Computed values

At the PBEsol level, the (0001) surface plane of Nb4 W3 (space group #166) (6.5 Å film) shows a calculated Eg of 0.0 eV.
At the LAK level, Ge1 Ru2 Si1 Zr1 (space group #107) shows a calculated Eg of 0.0 eV.
At the HISS level, Ge3 Ni2 Sc1 (space group #139) shows a calculated Eg of 0.0 eV.
According to PBEsol, SrAuP (space group I-4m2) has a calculated Eg of 0.0 eV.
As measured, bulk In1 N1 Ti2 (Cr2AlC type, P63/mmc) has a band gap of 0 eV (a metal, no gap). At the r2SCAN+SOC level, the (112̄0) surface plane of In1 N1 Ti2 (space group #166) (7.7 Å film) shows a calculated Eg of 0.0 eV.
At the HSE06 level, the (101) surface plane of γ-CuTi-type TiAg (5.4 Å film) shows a calculated Eg of 0.0 eV.
According to PBEsol, alpha-lanthanum disulfide (space group #14) has a calculated Eg of 0.4 eV.
According to WC, I6 K1 Rb1 Sn1 (space group #7) has a calculated Eg of 0.8 eV.
At the HSE06 level, Ag1 B2 C8 Cu1 N8 (space group #216) shows a calculated Eg of 4.8 eV.
At the HSE06 level, the (112̄0) surface plane of Mo3 Ru5 (space group #187) (4.1 Å film) shows a calculated Eg of 0.0 eV.
At the r²SCAN level, CaMgAgGaSe4 (space group I-4) shows a calculated Eg of 1.9 eV.
According to HSE06, C2 Ge1 Pb1 Y6 (space group #225) has a calculated Eg of 0.0 eV.
According to PBEsol, the (110) surface plane of Cl1 Eu1 O3 Ti1 (space group #12) (10.7 Å film) has a calculated Eg of 0.0 eV.
When HgTe (F-43m) is measured, the band gap is 0.0 eV (300 K). At the LDA level, HgTe (space group C2) shows a calculated Eg of 0.3 eV.
At the HSE06 level, the (001) surface of CaBi2O4 (space group C2/m) (12.2 Å film) shows a calculated Eg of 3.2 eV.
According to HISS, the (112̄0) surface plane of ordered Ga₀.₅Al₀.₅Bi (space group #160) (4.5 Å film) has a calculated Eg of 1.5 eV.
At the r2SCAN+D3(BJ)-ATM level, the (10-11) surface of Ag2Cu2In (space group R-3m) (10.0 Å film) shows a calculated Eg of 0.0 eV.
At the HSEsol level, the (112̄0) surface plane of Ir1 Pt2 Sn4 (space group #166) (10.6 Å film) shows a calculated Eg of 0.0 eV.
According to PBEsol, the (100) surface plane of Ca2 Cd1 Sb2 (space group #62) (10.7 Å film) has a calculated Eg of 0.7 eV.
According to PBEsol, the (100) surface plane of Mo1 Pd2 (space group #63) (16.4 Å film) has a calculated Eg of 0.0 eV.
At the WC level, Ge4 N1 P7 (space group #146) shows a calculated Eg of 0.0 eV.
At the HSE06 level, the (101) surface plane of Cu6 Pt1 (space group #139) (8.0 Å film) shows a calculated Eg of 0.0 eV.
At the HSE06 level, the (101) surface of ZrGeO4 (space group I41/a) (13.3 Å film) shows a calculated Eg of 5.2 eV.
At the HISS level, the (100) surface plane of La2 Sn2 Sr1 (space group #127) (13.5 Å film) shows a calculated Eg of 0.0 eV.
According to r²SCAN, the (100) surface plane of Au3 Pd7 (space group #12) (14.0 Å film) has a calculated Eg of 0.0 eV.
According to HISS, the (100) surface plane of Ni5 Pd2 Pt2 (space group #12) (5.2 Å film) has a calculated Eg of 0.0 eV.
According to HSE03, KZnInCl6 (space group C2) has a calculated Eg of 4.9 eV.
At the HSE06 level, the (101̄0) surface plane of Au1 Cu1 Sn2 (space group #164) (7.3 Å film) shows a calculated Eg of 0.0 eV.
At the HISS level, the (001) surface of InCrO3 (space group Pnma) (5.2 Å film) (remark: not the ground state) shows a calculated Eg of 3.2 eV.
At the HSE06 level, the (112̄0) surface plane of Al1 Co1 Ni1 Pt1 (space group #160) (5.4 Å film) shows a calculated Eg of 0.0 eV.
According to PBEsol, the (112̄0) surface plane of Au1 Cu1 Si2 Y2 (space group #187) (8.3 Å film) has a calculated Eg of 0.0 eV.
At the HISS+SOC level, the (112̄0) surface plane of N1 Zn1 Zr2 (space group #166) (8.1 Å film) shows a calculated Eg of 0.0 eV.